OH-terminated 4H-SiC(0001), one OH per outermost Si atom, ordered monolayer of the aminosilane C16H37NSi (O-H* + R-SiMe2(NMe2) → O-SiMe2R* + HNMe2, R = dodecyl), 2.44 molecules per square nanometre, with 1 in the computational cell | BEEF-vdW on rev-vdW-DF2 geometries (remark: not checked against measurements; on the hexagonally stacked one of this polytype's two terraces) | reaction energy per molecule relative to the uncoated surface and gas-phase molecules (negative = favorable) -0.53 eV